HSE06 on r2SCAN geometries run on InGaZnO4 quenched into the amorphous state at 3 K ps⁻¹, nearest metal to an H on metal at an O vacancy holding two H (charge 0) (remark: such values missed their lab check, which had only other elements; a learned potential made the glass; some sites include a lasting rearrangement of the glass) finished: size of the quadrupole coupling C_Q of ¹¹⁵In (mean over 7 sites where that is In) = 324 MHz, size of the quadrupole coupling C_Q of ¹¹⁵In (lowest of 7 sites where that is In) = 163 MHz, size of the quadrupole coupling C_Q of ¹¹⁵In (highest of 7 sites where that is In) = 418 MHz, scatter (1σ) of the size of the quadrupole coupling C_Q of ¹¹⁵In (over 7 sites where that is In) = 95 MHz
r2SCAN run on a-In–Ga–Zn–O with cation ratio In:Ga:Zn = 2:1:2, metal with a share of the trapped electrons at an O vacancy holding one H (charge -1; with two electrons trapped on metals) (remark: such values missed their lab check, which had only other elements; a learned potential made the glass; most sites may ionize in a larger cell; some sites aren't minima in HSE06; some sites include a lasting rearrangement of the glass; most sites are probably less stable than at charge +1) finished: size of the quadrupole coupling C_Q of ¹¹⁵In (mean over the 3 sites where it's bonded to 4 O and 1 H) = 228 MHz, size of the quadrupole coupling C_Q of ¹¹⁵In (mean over the 5 sites where it's bonded to 5 O) = 244 MHz
LAK on r2SCAN geometries run on a-In–Ga–Zn–O with cation ratio In:Ga:Zn = 2:3:1, metal with a share of the trapped electrons at interstitial H (charge -1; with two electrons trapped on metals) (remark: such values missed their lab check, which had only other elements; a learned potential made the glass; some sites may ionize in a larger cell; some sites aren't minima in HSE06; some sites include a lasting rearrangement of the glass; most sites are probably less stable than at charge +1) finished: size of the quadrupole coupling C_Q of ¹¹⁵In (mean over 33 sites where that is In) = 284 MHz, size of the quadrupole coupling C_Q of ¹¹⁵In (lowest of 33 sites where that is In) = 133 MHz, size of the quadrupole coupling C_Q of ¹¹⁵In (highest of 33 sites where that is In) = 512 MHz, scatter (1σ) of the size of the quadrupole coupling C_Q of ¹¹⁵In (over 33 sites where that is In) = 87 MHz, size of the quadrupole coupling C_Q of ¹¹⁵In (mean over the 7 sites where it's bonded to 3 O) = 297 MHz, size of the quadrupole coupling C_Q of ¹¹⁵In (mean over the 22 sites where it's bonded to 4 O) = 285 MHz
r2SCAN run on amorphous indium-zinc oxide (1:1 In:Zn), metal with a share of the trapped electrons at interstitial H (charge -1; with two electrons trapped on metals) (remark: such values missed their lab check, which had only other elements; a learned potential made the glass; most sites may ionize in a larger cell; some sites aren't minima in HSE06; most sites include a lasting rearrangement of the glass; most sites are probably less stable than at charge +1) finished: size of the quadrupole coupling C_Q of ¹¹⁵In (mean over the 7 sites where it's bonded to 5 O) = 235 MHz